Calculations on LaRh₂Sn₂ (P4/nmm, tetragonal) with r2SCAN meta-GGA yield a computed band gap E_g of 0.0 eV.